{"compound": "wurtzstannite copper cadmium germanium sulfide", "lab value": "band gap 2.05 eV (orthorhombic)", "method": "hybrid DFT (HSE06)", "calculated band gap [eV]": 1.68}